Calculated properties

Compound; Case; Functional; Remark; Energy barrier for the DW to step through the point defect, easy direction of motion [eV]; Barrier to the wall stepping through the defect in the less favorable direction [eV]; Overall activation energy for the domain wall to cross the defect, easier direction [eV]; Largest overall uphill energy for the domain wall to get past the defect, harder of the two directions [eV]
Zr in place of Hf at the 180° domain wall on (010) in polar orthorhombic (Pca21) Hf0.5Zr0.5O2; with the tetragonal pattern kept and the polar layers in register, cations ordered in planes that alternate along c, at -2% biaxial strain across the polar axis, charge 0, defect at (0, 0, 0) of the non-polar parent's cell, one defect per 53 Å² of wall, wall moving with oxygen staying in its cation tetrahedron; PBEsol on r2SCAN+rVV10 geometries; "not checked against measurements; corrected for a drift in the clean cell's energy"; 0.129; 0.174; 0.196; 0.204